{"formula": "gallium zinc oxide (amorphous, 1 Ga per 5 Zn)", "case": "Zn atom (bonded to 4 O; 3.98 Å from the defect) at interstitial H (charge -1; as H on metal; nearest metals Zn at 1.5 Å, Zn at 2.0 Å, Zn at 2.7 Å, Zn at 2.8 Å and Zn at 3.0 Å)", "xc": "DFT-r2SCAN", "remark": "not checked against measurements; a learned potential made the glass; usually not the lowest form at this charge; without the cell's charged background, about 0.2 eV higher per unit of positive charge; with the core hole its sign may differ", "Zn 1s binding energy shift without final-state effects, relative to the Zn average in the defect-free film [eV]": -0.23, "initial-state zinc 1s core-electron binding energy minus that of the same atom without the defect [eV]": 0.03}
{"formula": "amorphous InGaZnO_x (In/Ga/Zn molar ratio 2/1/2)", "case": "Zn atom (with a share of the trapped electrons; neighbours O at 1.97, 2.03 and 2.11 Å; nearest metal In at 2.71 Å; 2.46 Å from the defect) at an O vacancy holding one H (charge -1; as H on metal; the missing O was bonded to 1 Ga and 3 Zn; nearest metals Zn at 1.7 Å, Ga at 2.1 Å, Zn at 2.5 Å, Zn at 2.8 Å and In at 2.8 Å)", "xc": "DFT-r2SCAN", "remark": "not checked against measurements; a learned potential made the glass; it may ionize in a larger cell; metals trap two of the electrons, and in HSE06 such forms are almost never as stable as charge +1; without the cell's charged background, about 0.2 eV higher per unit of positive charge; with the core hole its sign may differ", "Zn 1s binding energy shift without final-state effects, relative to the Zn average in the defect-free film [eV]": 0.85, "initial-state zinc 1s core-electron binding energy minus that of the same atom without the defect [eV]": 1.00}